Computed values

| formula | symmetry | functional | net moment [μB per atom] |
|---|---|---|---|
| BiSbOS2 | P4/nmm | r²SCAN+rVV10 | 0.0 |